DFT results

Q: What does r2SCAN molecular dynamics give for one impact of a neutral 25 eV Ne atom on Si(100)-(2×1), with one H on each dimer atom (incident along the normal, on a line that passes 1.92 Å from Si 1.2 Å below the top and 0.14 Å from Si 2.5 Å below the top, slab at 0 K, at the moment of the greatest force on the projectile) (remark: one trajectory, not a mean)?
A: The force on the incident particle is 41.3 eV/Å, the projectile–nearest Si distance is 1.22 Å and the projectile KE is 4.27 eV.